Simulation summary

Formula; Symmetry; Functional; Calculated smallest direct gap [eV]; Hole mass (harmonic mean over directions) [m_e]
Pb₃CdS₄; Amm2; HSE06 hybrid DFT; 1.444; 0.240